Simulation summary

compound	case	method	remark	log10 of the forward rate constant in s⁻¹ (200 °C)	log10 of the forward rate constant in s⁻¹ (300 °C)	log10 of the forward rate constant in s⁻¹ (400 °C)
the reaction Mo(PhEt)2* → Mo(PhEt)* + PhEt* on Mo(110) precovered with 4.6 H per nm²	1.75 nm² cell, PhEt: ethylbenzene	harmonic transition-state theory on rev-vdW-DF2	this method missed its lab check on clean surfaces' barriers; the path may rise further; only an estimate, as no saddle converged; may be too fast, as any rise to the separated fragments isn't counted	0.8	2.7	4.1